Simulation summary

* Mg2Pd5Ag3Au2 (Cm), at 2.5 GPa: GGA-PBEsol density of states within about 0.4 eV of the Fermi energy 0.371 states/eV per atom
* orthorhombic Sr₃NiN₃ (Cmcm, #63): r²SCAN density of states within about 0.4 eV of the Fermi energy 0.455 states/eV per atom
* TaNb3N4 (P21/m), at 6 GPa: GGA-PBEsol density of states within about 0.4 eV of the Fermi energy 0.390 states/eV per atom
* AuIn2 (Pnma): LDA density of states within about 0.4 eV of the Fermi energy 0.398 states/eV per atom
* tetragonal ordered Hf₀.₅Ti₀.₅Pd₃ (P4/mmm, #123): HSE03 (remark: doubtful: the average over energy may be far from the value at the Fermi level itself, and can even change the other way) density of states within about 0.4 eV of the Fermi energy 0.474 states/eV per atom
* Fe9Al2In (P-3m1): LDA (VWN) density of states within about 0.4 eV of the Fermi energy 0.813 states/eV per atom, spin polarisation in the vicinity of the Fermi level -28.73 %, maximum atom-resolved spin moment 2.300 μ_B
* Co8Sn (I4/mmm), spins ferromagnetic: GGA-PBEsol density of states within about 0.4 eV of the Fermi energy 1.067 states/eV per atom, spin polarisation in the vicinity of the Fermi level -49.45 %, maximum atom-resolved spin moment 1.422 μ_B
* tetragonal tungsten (I4/mmm, #139): r²SCAN density of states within about 0.4 eV of the Fermi energy 0.653 states/eV per atom
* cubic Mn₃FeIr₁₂ (Im-3m, #229): GGA-PBEsol density of states within about 0.4 eV of the Fermi energy 1.087 states/eV per atom, spin polarisation in the vicinity of the Fermi level 12.20 %, maximum atom-resolved spin moment 2.165 μ_B
* tetragonal Pd₂₀AgAu₃ (I4/mmm, #139), under uniaxial strain of +2.4% in the [110] direction, other dimensions fixed: GGA-PBEsol density of states within about 0.4 eV of the Fermi energy 1.490 states/eV per atom, ΔE vs. the undeformed cell 6.051 meV atom⁻¹, tension-positive uniaxial stress 5.127 GPa
* monoclinic TaNiPt (C2/m, #12), pressurized to 1.5 GPa: BLYP (remark: doubtful: the average over energy may be far from the value at the Fermi level itself, and can even change the other way) density of states within about 0.4 eV of the Fermi energy 0.491 states/eV per atom
* orthorhombic HfZrMo₂Si₂ (Pmn2₁, #31): MS0 density of states within about 0.4 eV of the Fermi energy 0.423 states/eV per atom
* monoclinic Co₅Te₈ (C2/m, #12): N12 density of states within about 0.4 eV of the Fermi energy 0.648 states/eV per atom, spin polarisation in the vicinity of the Fermi level -5.54 %, maximum atom-resolved spin moment 0.396 μ_B
* triclinic RuTeCl (P1, #1): N12 density of states within about 0.4 eV of the Fermi energy 0.512 states/eV per atom
* Zr3NbTa6Si8 (P1): r²SCAN density of states within about 0.4 eV of the Fermi energy 0.393 states/eV per atom
* spinel tricobalt tetraselenide (Fd-3m, #227): LDA density of states within about 0.4 eV of the Fermi energy 0.725 states/eV per atom
* SnCo2SeS2 (C2/m): r²SCAN density of states within about 0.4 eV of the Fermi energy 0.485 states/eV per atom
* orthorhombic Ti₆Co₅Ir (Immm, #71), uniaxial strain ε = -2% along [010]: GGA-PBEsol density of states within about 0.4 eV of the Fermi energy 1.085 states/eV per atom, spin polarisation in the vicinity of the Fermi level 13.78 %, maximum atom-resolved spin moment 0.900 μ_B, ΔE vs. the undeformed cell 2.781 meV atom⁻¹, tension-positive uniaxial stress -2.845 GPa
* orthorhombic Zn₅Ir₆Al (Immm, #71), uniaxial strain ε = +2% along [100]: vdW-DF density of states within about 0.4 eV of the Fermi energy 0.695 states/eV per atom
* hexagonal ScFeSb (P6₃mc, #186), (11-20)-layered antiferromagnetic order: GGA-PBEsol density of states within about 0.4 eV of the Fermi energy 0.978 states/eV per atom, maximum atom-resolved spin moment 1.629 μ_B, energy difference E − E(FM start) -14.03 meV per Fe atom
* monoclinic TiHfSn₂S₈ (P2/m, #10): BEEF-vdW density of states within about 0.4 eV of the Fermi energy 0.179 states/eV per atom
* orthorhombic Ru₃Pt₂PdNi₆ (Pmm2, #25), lattice parameters set to Fe₃Pt₂PdNi₆ values: GGA-PBEsol density of states within about 0.4 eV of the Fermi energy 1.593 states/eV per atom
* tetragonal TaGeNi₁₂Ga₂ (I4/mmm, #139), biaxially strained by -4.5% in the (001) plane: MS1 density of states within about 0.4 eV of the Fermi energy 0.674 states/eV per atom
* orthorhombic IrCo₅Ni (Cmmm, #65), +3% biaxial (100) strain at constant perpendicular cell length: r²SCAN density of states within about 0.4 eV of the Fermi energy 0.927 states/eV per atom, spin polarisation in the vicinity of the Fermi level -51.81 %, maximum atom-resolved spin moment 2.067 μ_B, ΔE vs. the undeformed cell 27.98 meV atom⁻¹, ⟨σ∥⟩ (tension positive) 12.24 GPa